First-principles data

Compound; Symmetry; Case; Functional; N↑ − N↓ summed over all Hf atoms [electrons]; N↑ − N↓ summed over all O atoms [electrons]; N↑ − N↓ summed over all Ti atoms [electrons]
monoclinic HfO2; P21/c; Ti on Hf's site next to a vacancy of O, charge -2, spin 1, on the O site with 4 Hf at a mean 2.20 Å, about C1 symmetry; HSE06; 0.12; 0.27; 1.61